DFT results

compound & system & functional & remark & offset of the highest occupied level from that of the polar Pca2_1 film, aligned at the anions [eV] & CBM relative to the polar Pca21 film's CBM, anion-aligned [eV] \\
\hline
antipolar orthorhombic (Pbca) ZrO2 with N on 3.12% of the anion sites and compensating vacancies on 1.56% of the O sites & clamped to the polar phase's (111) plane at -2% biaxial strain, in its own lowest orientation, Zr32O61N2 cell & HSE06 on r²SCAN+rVV10 geometries & not checked against measurements & 0.07 & -0.20 \\